H-terminated Si(001)-(2×1), reaction PH3(g) + H* → PH2* + H2(g) (exchange with a surface group; the two bonds swap partners) at a surface Ge atom next to Si, 2.36 nm² cell
functional: transition-state theory on HSE06-D3(BJ)//r²SCAN+rVV10
remark: not checked against measurements
log10 of the rate of crossing the barrier in s⁻¹ (from the gas at 1 Torr, per free site, 400 °C): -11.1
log10 of the rate of crossing the barrier in s⁻¹ (from the gas at 1 Torr, per free site, 600 °C): -7.8
log10 of the rate of crossing the barrier in s⁻¹ (from the gas at 1 Torr, per free site, 800 °C): -5.6
log10 of the rate of crossing the barrier in s⁻¹ (from the gas at 1 Torr, per free site, 1000 °C): -4.1
log10 of the rate constant of crossing the barrier in s⁻¹ (from the adsorbed state, 400 °C): -3.7
log10 of the rate constant of crossing the barrier in s⁻¹ (from the adsorbed state, 600 °C): -0.1

SiBrCl* → SiCl* + Br* on the Si-terminated NbSi₂(101̄2) surface
functional: r²SCAN+rVV10//rev-vdW-DF2
remark: the same calculation in rev-vdW-DF2 missed its lab check; the saddle has no imaginary mode on a rigid slab; the surface itself rearranges
activation barrier from the adsorbed reactant: 0.00 eV

the reaction Ni(iPr-amd)2* → Ni(CH3CH(CH2)NC(CH3)NCH(CH3)CH3)(iPr-amd)* + H* on Al/Ni-terminated NiAl(110) precovered with 8.5 H per nm², 1.64 nm² cell, iPr-amd: N,N'-diisopropylacetamidinate
functional: harmonic transition-state theory on rev-vdW-DF2
remark: this method missed its lab check on clean surfaces' barriers; may be too fast, as any rise to the separated fragments isn't counted
log10 of the forward rate constant in s⁻¹ (200 °C): 1.8
log10 of the forward rate constant in s⁻¹ (300 °C): 3.9
log10 of the forward rate constant in s⁻¹ (400 °C): 5.4

gas-phase reaction W(nPr)F5 → WF5 + nPr
functional: PBE0-D3(BJ)
W-C distance to the leaving ligand in the reactant: 2.103 Å
total Wiberg-Mayer bond order to the leaving ligand: 0.90
relaxed force constant of the bond that breaks: 219 N/m
Bader charge on the leaving ligand in the reactant: -0.17 e
electronic dissociation energy to unrelaxed fragments: 298 kJ/mol

wurtzite AlN co-doped with Zn (8.33% of cation sites) and Si (8.33% of cation sites), (0001) film at -1% biaxial strain, one quasi-random Al40Zn4Si4N48 cell
functional: r²SCAN+rVV10
remark: this method missed its lab check
optical permittivity perpendicular to c: 4.30
optical permittivity along c: 4.54

a-InGaZnO₄ model prepared by cooling at 3 K/ps, O atom (bonded to 1 In, 1 Ga and 1 Zn; 2.60 Å from the defect) at an O vacancy holding two H (charge +2; as one H on metal and a hydroxyl; the missing O was bonded to 3 Ga; nearest metals Ga at 1.6 Å, Ga at 2.1 Å, Ga at 2.7 Å, Ga at 2.9 Å and In at 3.4 Å)
functional: LAK on r²SCAN geometries
remark: such values missed their lab check; a learned potential made the glass; includes a lasting rearrangement of the glass
quadrupole coupling C_Q of ¹⁷O: 5.80 MHz

hydrolysis of the Si–O bond in the SiO₂ cluster model SiF₃-OSi(OSiH₃)₃ by H2O in aqueous solution, 3 further explicit waters, in pure water, associative path
functional: ωB97M-V/C-PCM//B3LYP-D4
remark: this method missed its lab check
Gibbs energy barrier at 25 °C (largest rise from the reactants or any minimum reached first): 42.8 kJ/mol
log10 of the Eyring rate per bond in s⁻¹ (25 °C, in pure water): 5.3

one Li atom on free-standing monolayer 1H-NbS2 with one S vacancy in the upper face
functional: rev-vdW-DF2
remark: the same calculation in r2SCAN+rVV10 missed its lab check
binding energy (at its deepest site, against the free atom, positive if bound): 3.49 eV
energy relative to the free atom (at the transition state for passing through): -0.20 eV
energy relative to bulk Li (at its deepest site): -1.93 eV
energy relative to bulk Li (at the transition state for passing through): 1.36 eV
energy relative to an adatom on the pristine sheet (at its deepest site): 0.27 eV
energy relative to an adatom on the pristine sheet (at the transition state for passing through): 3.56 eV